Calculated properties

r2SCAN predicts that Zn2Cd2SeS3 in P1 has a ΔHf of -0.79 eV per atom. SCAN gives LiMgVO4 in Cmcm (remark: doubtful: it includes the strain energy of another functional's geometry) a ΔHf of -2.82 eV per atom. r2SCAN predicts that Ca2PtPd in Fm-3m, cubic has a ΔHf of -0.82 eV per atom. optPBE-vdW gives HfWZr2C4 in Pmmm, orthorhombic a ΔHf of -0.75 eV per atom. rVV10 predicts that HgGa4Sb4Te in R3m (remark: doubtful: it includes the strain energy of another functional's geometry) has a ΔHf of -0.10 eV per atom. HSE06 gives Mg3TaIr4 in P4/mmm (remark: doubtful: it includes the strain energy of another functional's geometry) a ΔHf of -0.70 eV per atom. PET-OMAD-S (machine-learned potential) predicts that Cs2HgPbSe4 in I-4 has a ΔHf of -0.62 eV per atom. SCAN gives In3NPAs in P3m1, trigonal (remark: doubtful: it includes the strain energy of another functional's geometry) a ΔHf of -0.06 eV per atom. r²SCAN+SOC predicts that Sc2HfAlC in P4/mmm, tetragonal has a ΔHf of -0.70 eV per atom. PBEsol gives BeZnCd4Se6 in Cm, monoclinic a ΔHf of -0.61 eV per atom. SCAN+rVV10 predicts that half-Heusler ZrRuTe has a ΔHf of -0.89 eV per atom. WC predicts that tetragonal LiBO2 has a ΔHf of -2.45 eV per atom. Experimentally, LiBO2 (P21/c) has a formation enthalpy of -1019.2 kJ/mol (298.15 K). r²SCAN+rVV10 gives VTaNbC3 in P-3m1 a ΔHf of -0.65 eV per atom. r2SCAN gives InB3As2Sb2 in P-4m2, tetragonal a ΔHf of 0.21 eV per atom. PET-OMat-S (machine-learned potential) gives TiNiRu5 in P4/mmm, tetragonal a ΔHf of 0.22 eV per atom. r2SCAN gives LaIrSiN in P4/nmm a ΔHf of -1.41 eV per atom. HSE06 gives CrWCu8 in P2/m a ΔHf of 0.32 eV per atom. MACE-MPA-0 (machine-learned potential) predicts that InZn2 in R-3m has a ΔHf of 0.14 eV per atom. SevenNet-0+D3(BJ) (machine-learned potential) predicts that Zr2N2O in I4/mmm, tetragonal has a ΔHf of -2.02 eV per atom. HSE06 gives V2IrRh5 in I4/mmm a ΔHf of -0.52 eV per atom. RPA@r²SCAN gives Li5Pd in P-62m, hexagonal a ΔHf of -0.16 eV per atom. r²SCAN+D3(BJ) predicts that Al2BP2As in I-4m2, tetragonal (remark: doubtful: it includes the strain energy of another functional's geometry) has a ΔHf of -0.34 eV per atom. PBEsol gives LaPd2B2C in I4/mmm, tetragonal a ΔHf of -0.56 eV per atom. LDA gives LuZr3 in Pmm2, orthorhombic (remark: doubtful: it includes the strain energy of another functional's geometry) a ΔHf of 0.05 eV per atom.